Compound; Symmetry; Case; Theory; Remark; Result
6H-ZnS; -; substitutional Re on the Zn site (site 1 of 3), 1-in-18 replacement; TASK; -; "net spin moment of the cell 1 μB; largest spin moment on one atom 0.608 μB"
L12 Ni₃In; -; substitutional Mn on the In site, 1-in-8 replacement; HSE06; doubtful: it includes the strain energy of another functional's geometry; substitution energy -0.3 eV
TaWMo2; Immm; (010) surface, 11.2 Å film; PBEsol; -; density of states within about 0.2 eV of the Fermi level 0.726 states/eV per atom
L12 PdCu3; Pm-3m; Lu substituting for Pd, 1 in 8; TM; doubtful: it includes the strain energy of another functional's geometry; substitution energy 0.5 eV
Sr₂Au₂PAs(112̄0) slab; No. 187; slab thickness = 4.4 Å; sX-LDA; -; ionization potential 4.0 eV
Ba₂Ga₃Al; No. 69; -; r2SCAN; -; "lattice constant a 8.879 Å; lattice constant b 10.36 Å; lattice constant c 15.37 Å"
Mg2GaGe; P21/m; -; LDA; -; density of states within about 0.2 eV of the Fermi level 0.229 states/eV per atom
Sc₄GeSe₃; No. 139; neutral vacancy on the Se sublattice (site 1 of 2), supercell size: 32 atoms; PBEsol; -; density of states within about 0.4 eV of the Fermi level 0.424 states/eV per atom
AgZnPS₃O; No. 1; -; SevenNet-l3i5 (machine-learned potential); -; "shear modulus (Hill average) 12.13 GPa; Young's modulus (Hill average) 31.95 GPa; highest zone-centre vibration of the computed cell 935.7 cm⁻¹; energy of mixing from AgZnPO4 and AgZnPS4 in the I-4 structure 12.36 meV/atom; Poisson's ratio (Hill average) 0.317; longitudinal speed of sound in a polycrystal 3.602 km/s"
θ-Al₂Cu; -; -; HSE06; -; density of states within about 0.4 eV of the Fermi level 0.278 states/eV per atom
Hg4ZnSe2Te3; Imm2; (100) surface, 4.4 Å film; PBEsol; -; surface energy 0.2 J/m²
Ti3Co3Pt2Al2; C2/m; -; r2SCAN; -; "lattice constant a 12.89 Å; lattice constant b 4.229 Å; lattice constant c 5.289 Å; density 9.174 g/cm³; mean distance to the nearest neighbour 2.573 Å; β of the conventional cell 106.3 °"
BaCuAs(001) slab; No. 198; slab thickness = 16.5 Å; r2SCAN; -; electron affinity 1.9 eV
Pd₂AuCu₃(110) slab; No. 123; slab thickness = 8.6 Å; HSE12s; -; density of states within about 0.2 eV of the Fermi level 0.178 states/eV per atom
BaMg₂P₂O₈; No. 147; -; LDA; -; energy of formation -3.0 eV per atom
Hf2WSi3C6; P3m1; neutral C-on-Si antisite (site 2 of 3), 36-atom cell; MS2; -; density of states within about 0.4 eV of the Fermi level 0.204 states/eV per atom